DFT results

With DFT (r2SCAN), we obtain for ZrGeO4 (I41/amd) (+1% biaxial strain in the (001) plane, other dimensions held) a strain energy per atom of 3.205 meV per atom and a direction-averaged in-plane stress σip (positive for tension) of 4.235 GPa.
Calculations on monoclinic C3 Cd2 N6 Zn1 (C2/m) (biaxially strained by +2% in the (010) plane, cell otherwise fixed) with r²SCAN+D3(BJ)-ATM yield a strain energy per atom of 9.040 meV per atom and a direction-averaged in-plane stress σip (positive for tension) of 5.661 GPa.
With r²SCAN+D3(BJ), we obtain for 2H-WS2 (P63/mmc) (+1.12% shear strain between [11-20] and [0001]) a strain energy per atom of 0.119 meV per atom and a τ of 0.189 GPa.
With PET-OMAD-S+D3(BJ) (machine-learned potential), we obtain for monoclinic Al3 Ga2 In1 N6 (Cm) (biaxial ε∥ = -3%, (001) plane) a strain energy per atom of 27.00 meV per atom and a direction-averaged in-plane stress σip (positive for tension) of -13.32 GPa.
With MACE-MPA-0+D3(BJ) (machine-learned potential), we obtain for tetragonal ordered CdSn0.5Ge0.5P2 (I-4) (biaxial ε∥ = +1.2%, (100) plane) a strain energy per atom of 1.403 meV per atom and a direction-averaged in-plane stress σip (positive for tension) of 0.782 GPa.
With SevenNet-0 (machine-learned potential), we obtain for orthorhombic Nb1 Ni2 (Cmcm) (biaxial ε∥ = -0.8%, (001) plane) a strain energy per atom of 1.616 meV per atom and a direction-averaged in-plane stress σip (positive for tension) of -2.549 GPa.
With DFT (r2SCAN), we obtain for orthorhombic ordered In0.8Ga0.2As0.2Sb0.8 (Imm2) (biaxial ε∥ = -2.4%, (001) plane) a strain energy per atom of 8.602 meV per atom and a direction-averaged in-plane stress σip (positive for tension) of -1.811 GPa.
Calculations on orthorhombic Ag1 Cu4 Li5 (Cmmm) (ε = -2.25% along [100], all other strain components zero) with MACE-MPA-0 (machine-learned potential) yield a strain energy per atom of 1.336 meV per atom and a longitudinal stress in uniaxial tension (+) or compression (−) of -1.361 GPa.
Calculations on Ba2BeN2 (I4/mmm) (+1.5% uniaxial strain along [100]) with mBEEF yield a strain energy per atom of 0.920 meV per atom and a longitudinal stress in uniaxial tension (+) or compression (−) of 1.200 GPa.
With mBEEF, we obtain for GaAl2P2As (I-4m2) (+4.5% biaxial strain in the (001) plane) a strain energy per atom of 35.05 meV per atom and a direction-averaged in-plane stress σip (positive for tension) of 5.548 GPa.
With PET-OMat-S+D3(BJ) (machine-learned potential), we obtain for trigonal S (P3221) (under +1.2% shear between [1-100] and [11-20]) a strain energy per atom of 0.057 meV per atom and a τ of 0.090 GPa.
Calculations on monoclinic ordered Sc0.5Al0.5N (C2/m) (ε = +2% along [100], all other strain components zero) with PET-OMAD-S (machine-learned potential) yield a strain energy per atom of 5.683 meV per atom and a longitudinal stress in uniaxial tension (+) or compression (−) of 9.219 GPa.
Calculations on ZrAuAl (P63/mmc) (+3% uniaxial strain along [11-20], other dimensions held) with PET-OMAD-S (machine-learned potential) yield a strain energy per atom of 10.99 meV per atom and a longitudinal stress in uniaxial tension (+) or compression (−) of 6.365 GPa.
With Tersoff (force field), we obtain for 8H-SiC (P63mc) (+1.5% uniaxial strain along [1-100]) a strain energy per atom of 3.225 meV per atom and a longitudinal stress in uniaxial tension (+) or compression (−) of 6.645 GPa.
With WC, we obtain for delafossite LaCuO2 (R-3m) (+3% axial strain in the [11-20] direction) a strain energy per atom of 6.091 meV per atom and a longitudinal stress in uniaxial tension (+) or compression (−) of 3.675 GPa.
Calculations on rhombohedral ordered Cd0.4Zn0.6Se0.6Te0.4 (R3m) (biaxially strained by +1% in the (11-20) plane, cell otherwise fixed) with DFT-PBEsol yield a strain energy per atom of 1.991 meV per atom and a direction-averaged in-plane stress σip (positive for tension) of 1.169 GPa.